CsGaTe$_2$ (C2/c), (100) face
functional: DFT (r2SCAN)
non-dissociative CH$_4$ adsorption energy with the r2SCAN functional: -0.11 eV

La$_3$ZnSi$_3$ (Cmcm), (010) face
functional: DFT (r2SCAN)
non-dissociative CH$_4$ adsorption energy with the r2SCAN functional: -0.18 eV

Mg9Ge5 (P63/m), (11-23) surface
functional: DFT (r2SCAN)
non-dissociative CH$_4$ adsorption energy with the r2SCAN functional: -0.09 eV

PbLa$_3$I$_3$ (I4$_1$32), (100) face
functional: DFT (r2SCAN)
non-dissociative CH$_4$ adsorption energy with the r2SCAN functional: -0.20 eV

Ga$_5$As$_3$Te$_3$ (Pmm2), (010) face
functional: DFT (r2SCAN)
non-dissociative CH$_4$ adsorption energy with the r2SCAN functional: -0.09 eV

Ag2HgSiTeSe3 (Cm), (010) surface
functional: DFT (r2SCAN)
non-dissociative CH$_4$ adsorption energy with the r2SCAN functional: -0.12 eV

BaIr$_2$Si$_2$ (P2$_1$/c), (011) face
functional: DFT (r2SCAN)
non-dissociative CH$_4$ adsorption energy with the r2SCAN functional: -0.14 eV

La$_4$Ga$_3$Ge (Pmm2), (001) face
functional: DFT (r2SCAN)
non-dissociative CH$_4$ adsorption energy with the r2SCAN functional: -0.14 eV

LaHgGa (P6$_3$mc), (0001) face
functional: DFT (r2SCAN)
non-dissociative CH$_4$ adsorption energy with the r2SCAN functional: -0.13 eV

CaZn$_5$ (P6/mmm), (0001) face
functional: DFT (r2SCAN)
non-dissociative CH$_4$ adsorption energy with the r2SCAN functional: -0.11 eV

Cd$_2$Ge$_2$AsP$_3$ (C2), (201) face
functional: DFT (r2SCAN)
non-dissociative CH$_4$ adsorption energy with the r2SCAN functional: -0.14 eV

YNi$_3$Sn$_2$ (P$\bar{6}$2m), (10$\bar{1}$0) face
functional: DFT (r2SCAN)
non-dissociative CH$_4$ adsorption energy with the r2SCAN functional: -0.15 eV

low-temperature argyrodite Cu$_8$GeS$_6$, (110) face
functional: DFT (r2SCAN)
non-dissociative CH$_4$ adsorption energy with the r2SCAN functional: -0.13 eV

Sc2CoCuSn2 (Pmc21), (011) surface
functional: DFT (r2SCAN)
non-dissociative CH$_4$ adsorption energy with the r2SCAN functional: -0.27 eV

Er$_2$Rh$_2$Al (Immm), (001) face
functional: DFT (r2SCAN)
non-dissociative CH$_4$ adsorption energy with the r2SCAN functional: -0.13 eV

CuHg2InS4 (Pmn21), (110) surface
functional: DFT (r2SCAN)
non-dissociative CH$_4$ adsorption energy with the r2SCAN functional: -0.09 eV

ScCu$_5$Ga$_7$ (Imm2), (001) face
functional: DFT (r2SCAN)
non-dissociative CH$_4$ adsorption energy with the r2SCAN functional: -0.20 eV

monoclinic gadolinium niobate, (110) face
functional: DFT (r2SCAN)
non-dissociative CH$_4$ adsorption energy with the r2SCAN functional: -0.24 eV

Sr$_3$Zn$_3$Al$_2$ (Cmcm), (010) face
functional: DFT (r2SCAN)
non-dissociative CH$_4$ adsorption energy with the r2SCAN functional: -0.15 eV

(0 0 1) Y₅AuTe₄ surface (I4/m, no. 87)
functional: DFT (r2SCAN)
non-dissociative CH$_4$ adsorption energy with the r2SCAN functional: -0.17 eV

ScCoSn (Pnma), (101) face
functional: DFT (r2SCAN)
non-dissociative CH$_4$ adsorption energy with the r2SCAN functional: -0.22 eV

MgVSi2O6 (C2/c), (010) surface
functional: DFT (r2SCAN)
non-dissociative CH$_4$ adsorption energy with the r2SCAN functional: -0.31 eV

ScRh3B (Pm-3m), (100) surface
functional: DFT (r2SCAN)
non-dissociative CH$_4$ adsorption energy with the r2SCAN functional: -0.11 eV

alpha-Cd3P2 (P42/nmc), (101) surface
functional: DFT (r2SCAN)
non-dissociative CH$_4$ adsorption energy with the r2SCAN functional: -0.08 eV